Computed values

| crystal | case | functional | remark | IR intensity per cell with the field normal to the surface [km/mol] |
|---|---|---|---|---|
| (101) surface of α-cristobalite SiO2 with 4.9 Q³ silanols/nm² | band of the C-C stretch of CH2 bonded to C and Si (mixed with the C-C stretch of CH3 bonded to C; rock of CH3 bonded to C; one mode per cell) at the reacting site after the step O-H* + Si(nPr)Cl3 → O-Si(nPr)Cl2* + HCl, in-plane cell area of 1.6 nm² | rev-vdW-DF2 | not checked against measurements; the product may have lower forms | 0.1 |